Computed values

zinc-blende InP (F-43m), Si on In's site next to a vacancy of P, charge 0, Cs symmetry, local vibrational mode: the 5th highest of 6, in a phonon gap by r2SCAN (remark: its lab check passed, but had no case like this) → change in harmonic wavenumber when the defect's silicon-28 atom is replaced by silicon-30 -2.2 cm^-1
monoclinic Ga$_{2}$O$_{3}$, oxygen–oxygen defect pair (O$_\text{i}$–O$_\text{i}$), charge 0, at a 3-fold site of O, C1 but nearly Cs symmetry, local vibrational mode: the highest of 2, mainly a stretch of O-O by r2SCAN (remark: its lab check passed, but had no case like this) → change in harmonic vibrational wavenumber when oxygen-18 replaces both oxygen-16 atoms of the defect -23.7 cm^-1, Δω$_{harm}$ (¹⁶O → ¹⁸O, one O at 1.47 Å from the defect O) -30.3 cm^-1
periclase (MgO), boron–boron defect pair (BMg–BMg), charge -1, C2v symmetry, local vibrational mode: the 2nd highest of 5, shared by the defect's B and B by r2SCAN (remark: its lab check passed, but had no case like this) → Δω$_{harm}$ (¹¹B → ¹⁰B, both defect B atoms) 32.3 cm^-1
4H-SiC (P63mc), As on Si's site next to Mg on Si's site, 4H polytype, charge -1, C1 symmetry, local vibrational mode: the 4th highest of 5, mostly of atoms other than the defect's Mg, in a phonon gap by r2SCAN (remark: its lab check passed, but had no case like this; the structure may be metastable in r2SCAN) → ²⁴Mg → ²⁶Mg isotope shift of the harmonic frequency (defect Mg atom substituted) -1.9 cm^-1
wurtzite GaN (P6$_{3}$mc), beryllium–fluorine defect pair (BeGa–FN), charge +1, Cs symmetry, local vibrational mode: the 5th highest of 5, in a phonon gap by r2SCAN (remark: its lab check passed, but had no case like this) → isotopic shift in harmonic frequency on replacing ¹⁴N with ¹⁵N at a site 1.71 Å from the defect's Be -5.3 cm^-1
argutite (GeO$_{2}$), fluorine–silicon defect pair (FO–SiGe), charge +1, C2v symmetry, local vibrational mode: the highest of 2, mostly of atoms other than the defect's Si and F by r2SCAN (remark: its lab check passed, but had no case like this; may lie within the host's longitudinal optical band) → change in harmonic wavenumber when the defect's silicon-28 atom is replaced by silicon-30 -2.2 cm^-1, ¹⁶O → ¹⁸O isotope shift of the harmonic frequency for an O atom 1.70 Å from the defect Si atom -28.3 cm^-1
CuAu-I ordered InGaAs2 (P-4m2), interstitial H next to interstitial H, In and Ga in alternate (001) planes (the real alloy is mostly random), charge 0, Cs symmetry, local vibrational mode: the highest of 4, mainly a stretch of H-H by r2SCAN → Δω$_{harm}$ (H → D at both defect H atoms) -1226.7 cm^-1, harmonic isotopic frequency ratio ω_H/ω$_{D}$ (D substituted at both H sites of the defect) 1.414
Ge-I, silicon–fluorine defect pair (Si$_\text{Ge}$–F$_\text{i}$), at the measured lattice, charge -1, C3v symmetry, local vibrational mode: the 2nd highest of 2, 2-fold degenerate by r2SCAN (remark: the cell may be too small; may depend on the cell's size and k-points) → change in harmonic wavenumber when the defect's silicon-28 atom is replaced by silicon-30 -11.2 cm^-1
monoclinic HfO$_{2}$, lanthanum–hydrogen defect pair (La$_\text{Hf}$–H$_\text{i}$), charge -2, C1 symmetry, local vibrational mode: the 2nd highest of 3 by r2SCAN → deuterium isotopic shift Δν in the harmonic approximation (D substituted for the defect H) -342.4 cm^-1, H/D wavenumber ratio in the harmonic approximation on deuteration of the defect 1.379
cubic In$_{2}$O$_{3}$, carbon–titanium defect pair (CO–TiIn), charge +1, C1 symmetry, local vibrational mode: the highest of 2 by r2SCAN (remark: its lab check passed, but had no case like this) → harmonic isotope shift ν(¹³C) − ν(¹²C) for substitution of the defect C atom -23.6 cm^-1
zinc-blende SiGe (F$\bar{4}$3m), carbon–vacancy defect pair (CSi–VSi), an ordered alloy, charge -1, Cs symmetry, local vibrational mode: the 3rd highest of 3 by r2SCAN (remark: the ground state's spin is unsure; a nearby empty level may soften the modes too much; the cell may be too small) → harmonic isotope shift ν(¹³C) − ν(¹²C) for substitution of the defect C atom -18.0 cm^-1
rhombohedral AlLaO$_{3}$ (R$\bar{3}$c), silicon–hydrogen defect pair (Si$_\text{Al}$–H$_\text{i}$), charge 0, C1 symmetry, local vibrational mode: the 3rd highest of 3 by r2SCAN (remark: may depend on the cell's size and k-points) → deuterium isotopic shift Δν in the harmonic approximation (D substituted for the defect H) -315.3 cm^-1, H/D wavenumber ratio in the harmonic approximation on deuteration of the defect 1.347, ¹⁶O → ¹⁸O isotope shift of the harmonic frequency for an O atom 1.73 Å from the defect Si atom -3.0 cm^-1
h-BN, nitrogen–hydrogen defect pair (N$_\text{B}$–H$_\text{i}$), at the measured lattice, charge 0, Cs symmetry, local vibrational mode: the only one, mainly a stretch of N-H by r2SCAN → deuterium isotopic shift Δν in the harmonic approximation (D substituted for the defect H) -968.7 cm^-1, H/D wavenumber ratio in the harmonic approximation on deuteration of the defect 1.367, isotopic shift in harmonic frequency on replacing ¹⁴N with ¹⁵N at a site 1.00 Å from the defect's H -8.0 cm^-1
zinc-blende GaAs (F-43m), B on Ga's site next to O on As's site, charge -1, Cs symmetry, local vibrational mode: the highest of 4, mainly a stretch of O-B by r2SCAN → isotopic shift Δν in the harmonic approximation (¹⁰B relative to ¹¹B at the B atom of the defect) 39.1 cm^-1, isotopic shift in harmonic frequency when the defect's ¹⁶O is replaced by ¹⁸O -29.4 cm^-1
cubic Sc$_{2}$O$_{3}$, magnesium–hydrogen defect pair (Mg$_\text{Sc}$–H$_\text{i}$), charge 0, C1 symmetry, local vibrational mode: the highest of 3, mainly a stretch of O-H by r2SCAN (remark: rough, as the stretch pulls hard on its neighbours) → deuterium isotopic shift Δν in the harmonic approximation (D substituted for the defect H) -759.8 cm^-1, H/D wavenumber ratio in the harmonic approximation on deuteration of the defect 1.367, ¹⁶O → ¹⁸O isotope shift of the harmonic frequency for an O atom 1.01 Å from the defect H atom -10.4 cm^-1
wurtzite AlN (P63mc), interstitial N next to interstitial N, charge 0, C1 symmetry, local vibrational mode: the highest of 3, mainly a stretch of N-N by r2SCAN → ¹⁴N → ¹⁵N isotope shift of the harmonic frequency with both defect N atoms substituted -50.4 cm^-1